Relaxed structures from a DFT study of Ni(PF3)4 adsorbed on Ni/Si-terminated NiSi(111) precovered with 1.9 PF3 per nm²

They can include metastable forms and reference structures, such as a clean host or a free molecule. Learned potentials proposed many of the starting structures, and made any amorphous part.

A slab (F21Ni57P7Si64), relaxed in rev-vdW-DF2 with the first 68 atoms held:
149
Lattice="12.7812 0 0 -2.3901 12.0786 0 0 0 30" pbc="T T F"
Si 12.391 1.375 6
Si 5.402 4.395 6
Si 11.195 7.415 6
Si 4.207 10.434 6
Ni 7.761 0.351 6.214
Ni 0.773 3.371 6.214
Ni 6.566 6.391 6.214
Ni -0.422 9.41 6.214
Si 2.795 2.331 6.349
Si 8.588 5.351 6.349
Si 1.6 8.37 6.349
Si 7.393 11.39 6.349
Si 8.068 2.721 6.425
Si 1.08 5.741 6.425
Si 6.873 8.76 6.425
Si -0.115 11.78 6.425
Ni 10.09 1.681 6.56
Ni 3.102 4.701 6.56
Ni 8.895 7.721 6.56
Ni 1.907 10.74 6.56
Si 5.46 0.657 6.774
Si 11.253 3.677 6.774
Si 4.265 6.697 6.774
Si 10.058 9.716 6.774
Ni 4.741 2.824 7.511
Ni 10.534 5.844 7.511
Ni 3.546 8.863 7.511
Ni 9.339 11.883 7.511
Ni 1.213 1.257 7.78
Ni 7.007 4.277 7.78
Ni 0.018 7.296 7.78
Ni 5.811 10.316 7.78
Si 7.483 0.404 8.517
Si 0.494 3.424 8.517
Si 6.288 6.443 8.517
Si -0.701 9.463 8.517
Ni 8.646 2.4 8.731
Ni 1.658 5.42 8.731
Ni 7.451 8.439 8.731
Ni 0.463 11.459 8.731
Si 10.668 1.36 8.866
Si 3.16 1.75 8.942
Si 3.68 4.379 8.866
Si 8.953 4.77 8.942
Si 9.473 7.399 8.866
Si 1.965 7.789 8.942
Si 2.485 10.419 8.866
Si 7.758 10.809 8.942
Ni 5.182 0.71 9.077
Ni 10.975 3.73 9.077
Ni 3.987 6.749 9.077
Ni 9.78 9.769 9.077
Si 6.345 2.706 9.291
Si -0.643 5.725 9.291
Si 5.15 8.745 9.291
Si -1.838 11.765 9.291
Ni -0.167 1.853 10.028
Ni 5.627 4.873 10.028
Ni -1.362 7.892 10.028
Ni 4.432 10.912 10.028
Ni 9.087 0.286 10.296
Ni 2.099 3.305 10.296
Ni 7.892 6.325 10.296
Ni 0.903 9.345 10.296
Si 8.368 2.453 11.033
Si 1.38 5.472 11.033
Si 7.173 8.492 11.033
Si 0.185 11.512 11.033
Ni 3.726 1.431 11.22
Ni 9.527 4.455 11.231
Ni 2.528 7.469 11.224
Ni 8.322 10.485 11.23
Si 5.766 0.39 11.392
Si 11.026 0.778 11.437
Si 11.551 3.398 11.389
Si 4.558 6.415 11.396
Si 9.822 6.824 11.447
Si 10.347 9.426 11.406
Si 2.836 9.849 11.441
Si 4.036 3.802 11.468
Ni 6.055 2.747 11.588
Ni -0.939 5.759 11.558
Ni 4.846 8.784 11.561
Ni -2.131 11.79 11.569
Si 7.237 4.743 11.79
Si 1.439 1.72 11.856
Si 0.24 7.763 11.852
Si 6.027 10.787 11.855
Ni 6.501 6.931 12.519
Ni 7.707 0.889 12.588
Ni 0.71 3.905 12.571
Ni -0.481 9.941 12.579
Ni 9.945 2.348 12.799
Ni 2.967 5.394 12.817
Ni 8.73 8.364 12.839
Ni 1.761 11.422 12.796
Si 3.481 1.412 13.597
Si 9.202 4.381 13.63
Si 2.258 7.448 13.605
Si 8.042 10.437 13.606
Ni 11.519 0.457 13.65
Ni 4.542 3.516 13.706
Ni 10.291 6.489 13.656
Ni 3.329 9.541 13.658
Si -0.57 5.371 13.896
Si 5.243 8.38 13.883
Si -1.731 11.41 13.912
Si 6.47 2.378 13.963
Si 11.856 2.852 13.958
Ni 6.855 4.651 13.989
Si 4.926 5.885 14.024
Si 10.651 8.889 13.968
Si 3.675 11.946 13.97
Si 9.362 0.633 14.225
Ni 1.084 1.685 14.201
Si 2.367 3.664 14.193
Si 8.085 6.561 14.225
Ni -0.125 7.715 14.187
Si 1.167 9.717 14.238
Ni 5.672 10.732 14.194
P 1.173 1.675 16.303
P -0.067 7.718 16.292
P 5.748 10.759 16.299
F 2.564 1.431 17.01
F 1.318 7.52 17.026
F 7.142 10.6 17.025
F 0.337 0.586 17.081
F 0.712 2.929 17.149
F -0.876 6.599 17.059
F -0.585 8.954 17.131
F 4.956 9.648 17.094
F 5.219 12.003 17.121
F 7.968 2.992 17.216
F 4.156 6.838 17.171
F 7.282 7.639 17.288
F 5.678 2.32 17.357
F 3.395 4.592 17.416
F 8.992 6.016 17.653
P 6.724 3.172 18.174
P 4.3 5.637 18.184
P 7.642 6.492 18.318
Ni 6.2 5.079 18.872
F 7.114 2.074 19.242
F 3.227 6.113 19.241
F 8.268 7.411 19.441
P 6.133 5.006 20.969
F 5.131 4.013 21.674
F 7.437 4.614 21.767
F 5.761 6.311 21.772

A slab (F21Ni57P7Si64), relaxed in rev-vdW-DF2 with the first 68 atoms held:
149
Lattice="12.7812 0 0 -2.3901 12.0786 0 0 0 30" pbc="T T F"
Si 12.391 1.375 6
Si 5.402 4.395 6
Si 11.195 7.415 6
Si 4.207 10.434 6
Ni 7.761 0.351 6.214
Ni 0.773 3.371 6.214
Ni 6.566 6.391 6.214
Ni -0.422 9.41 6.214
Si 2.795 2.331 6.349
Si 8.588 5.351 6.349
Si 1.6 8.37 6.349
Si 7.393 11.39 6.349
Si 8.068 2.721 6.425
Si 1.08 5.741 6.425
Si 6.873 8.76 6.425
Si -0.115 11.78 6.425
Ni 10.09 1.681 6.56
Ni 3.102 4.701 6.56
Ni 8.895 7.721 6.56
Ni 1.907 10.74 6.56
Si 5.46 0.657 6.774
Si 11.253 3.677 6.774
Si 4.265 6.697 6.774
Si 10.058 9.716 6.774
Ni 4.741 2.824 7.511
Ni 10.534 5.844 7.511
Ni 3.546 8.863 7.511
Ni 9.339 11.883 7.511
Ni 1.213 1.257 7.78
Ni 7.007 4.277 7.78
Ni 0.018 7.296 7.78
Ni 5.811 10.316 7.78
Si 7.483 0.404 8.517
Si 0.494 3.424 8.517
Si 6.288 6.443 8.517
Si -0.701 9.463 8.517
Ni 8.646 2.4 8.731
Ni 1.658 5.42 8.731
Ni 7.451 8.439 8.731
Ni 0.463 11.459 8.731
Si 10.668 1.36 8.866
Si 3.16 1.75 8.942
Si 3.68 4.379 8.866
Si 8.953 4.77 8.942
Si 9.473 7.399 8.866
Si 1.965 7.789 8.942
Si 2.485 10.419 8.866
Si 7.758 10.809 8.942
Ni 5.182 0.71 9.077
Ni 10.975 3.73 9.077
Ni 3.987 6.749 9.077
Ni 9.78 9.769 9.077
Si 6.345 2.706 9.291
Si -0.643 5.725 9.291
Si 5.15 8.745 9.291
Si -1.838 11.765 9.291
Ni -0.167 1.853 10.028
Ni 5.627 4.873 10.028
Ni -1.362 7.892 10.028
Ni 4.432 10.912 10.028
Ni 9.087 0.286 10.296
Ni 2.099 3.305 10.296
Ni 7.892 6.325 10.296
Ni 0.903 9.345 10.296
Si 8.368 2.453 11.033
Si 1.38 5.472 11.033
Si 7.173 8.492 11.033
Si 0.185 11.512 11.033
Ni 3.723 1.428 11.237
Ni 9.517 4.451 11.219
Ni 2.54 7.47 11.223
Ni 8.323 10.489 11.222
Si 5.747 0.365 11.407
Si 11.019 0.793 11.436
Si 11.556 3.41 11.392
Si 4.041 3.801 11.428
Si 4.566 6.417 11.39
Si 10.354 9.434 11.398
Si 9.828 6.82 11.47
Si 2.835 9.838 11.45
Ni 6.053 2.73 11.569
Ni -0.933 5.769 11.588
Ni 4.856 8.777 11.559
Ni -2.141 11.803 11.562
Si 0.25 7.764 11.79
Si 1.428 1.727 11.857
Si 7.23 4.742 11.856
Si 6.034 10.781 11.853
Ni -0.485 9.95 12.526
Ni 7.703 0.88 12.574
Ni 0.712 3.911 12.587
Ni 6.505 6.925 12.577
Ni 9.943 2.369 12.797
Ni 2.958 5.364 12.8
Ni 8.76 8.411 12.812
Ni 1.744 11.376 12.839
Ni 11.512 0.48 13.648
Si 3.448 1.355 13.618
Ni 4.534 3.465 13.641
Si 9.265 4.441 13.596
Si 2.219 7.408 13.614
Si 8.054 10.464 13.599
Ni 10.33 6.541 13.706
Ni 3.309 9.512 13.66
Si 6.46 2.348 13.912
Si 5.228 8.393 13.902
Si -1.747 11.394 13.882
Si 11.85 2.896 13.977
Si -0.527 5.402 13.966
Si 4.866 5.872 13.954
Ni -0.129 7.67 13.989
Si 10.715 8.901 14.032
Si 3.668 11.906 13.972
Si 9.353 0.657 14.222
Ni 1.062 1.669 14.204
Si 2.377 3.608 14.172
Ni 6.872 4.705 14.196
Si 8.157 6.703 14.225
Si 1.102 9.581 14.244
Ni 5.676 10.737 14.191
P 1.056 1.616 16.307
P 6.934 4.729 16.3
P 5.787 10.76 16.295
F 1.826 5.49 16.767
F 0.076 0.61 17.024
F 8.318 4.517 17.034
F 3.086 7.499 16.973
F 7.19 10.542 16.988
F 2.386 1.216 17.064
F 6.104 3.637 17.083
F 6.44 5.986 17.124
F 4.978 9.669 17.1
F 5.319 12.016 17.134
F 0.695 2.892 17.169
F -0.743 10.198 17.246
F 11.406 5.345 17.294
F 10.269 7.446 17.388
F 1.616 10.34 17.603
P 2.049 6.656 17.814
P 11.384 6.653 18.177
P 0.351 9.639 18.24
F 3.087 5.905 18.739
Ni 0.404 7.594 18.707
F 10.469 6.106 19.344
F 0.11 10.665 19.417
P 0.622 7.417 20.79
F 0.683 5.98 21.436
F 1.898 8.031 21.484
F -0.474 8.044 21.734
